In1 Nb3 (space group Cmmm)
functional: r²SCAN
density: 8.656 g/cm³
mean distance to the nearest neighbour: 2.883 Å
lattice constant a: 3.490 Å
lattice constant b: 4.590 Å
lattice constant c: 9.424 Å
shortest distance from In to another atom: 2.883 Å

Cu2 Mg1 S2 Si1 Te2 (space group C2)
functional: r²SCAN
density: 4.540 g/cm³
mean distance to the nearest neighbour: 2.333 Å
lattice constant a: 12.22 Å
lattice constant b: 5.765 Å
lattice constant c: 5.764 Å
β of the conventional cell: 116.1 °

As3 Ni4 Zn1 (space group P-6m2)
functional: r²SCAN
density: 7.828 g/cm³
mean distance to the nearest neighbour: 2.381 Å
lattice constant a: 3.607 Å
lattice constant c: 9.882 Å
mean distance from the Zn site to its 6 nearest neighbours: 2.449 Å

Br1 Cl2 Cs1 Hg1 (space group P21/m)
functional: r²SCAN
density: 3.840 g/cm³
mean distance to the nearest neighbour: 2.701 Å
lattice constant a: 7.954 Å
lattice constant b: 6.051 Å
lattice constant c: 9.475 Å
β of the conventional cell: 113.3 °

Ga6 In1 Sb7 (space group I-4m2)
functional: r²SCAN
density: 5.529 g/cm³
mean distance to the nearest neighbour: 2.673 Å
lattice constant a: 4.389 Å
lattice constant c: 43.20 Å
mean distance from the Sb site to its 4 nearest neighbours: 2.683 Å

beta-HgS (space group F-43m)
functional: r²SCAN
density: 7.416 g/cm³
mean distance to the nearest neighbour: 2.567 Å
lattice constant a: 5.929 Å
mean distance from Hg to its 4 nearest neighbours: 2.567 Å
measured: density 7.73 g/cm³ (β (black), powder), a = 5.84 Å (β, zincblende, 298 K)

C2 Hf1 Nb3 P2 (space group P3m1)
functional: r²SCAN
density: 8.073 g/cm³
mean distance to the nearest neighbour: 2.329 Å
lattice constant a: 3.324 Å
lattice constant c: 11.68 Å
mean distance from the Hf site to its 3 nearest neighbours: 2.271 Å

La2PtAg (space group P4/mmm)
functional: r²SCAN
density: 9.265 g/cm³
mean distance to the nearest neighbour: 3.195 Å
lattice constant a: 3.730 Å
lattice constant c: 7.483 Å
mean distance from the La site to its 14 nearest neighbours: 3.449 Å